Calculated properties

At the PET-OMAD-S (machine-learned potential) level, a neutral Ru-on-Ta antisite in TaRu3 (space group Pm-3m) (32-atom cell, Ru-rich) shows a formation energy of 0.68 eV.